Computed values

Within a calculation of effective masses (r2SCAN on HSE06's structure, without spin-orbit coupling), ZnGeO3 (zinc metagermanate) [No. 167] is found to have an effective hole mass mh* along the direction of smallest mass of 2.01 m_0, a hole effective mass in the heaviest direction of 4.64 m_0, a splitting between the top two valence bands at the VBM of 0.00 eV, a minimum CB to CB+1 separation ΔE_min around the CBM of 3.48 eV and a minimum splitting between the top two valence bands near the VBM of 0.00 eV.
Tl3(BH4)Br2 [No. 156] was studied in r2SCAN+rVV10, where its magnetic moment per atom equals 0.00 μB per atom.
Na7Cd [Fm-3m] was studied in isotropic Eliashberg theory in PBEsol, where its isotropic Eliashberg Tc equals 0.3 K.
Tl6O2Se [No. 157] was studied in r2SCAN+rVV10, where its ρ equals 9.64 g/cm^3, its decomposition energy ΔEd (compound minus competing phases) equals 38 meV per atom and its E_coh equals 3.06 eV atom⁻¹.